orthorhombic NiAgF<sub>3</sub> (Pnma) by r²SCAN+U -> heat of formation -1.87 eV atom⁻¹
D022-Mn<sub>3</sub>Ge by r2SCAN -> heat of formation -0.15 eV atom⁻¹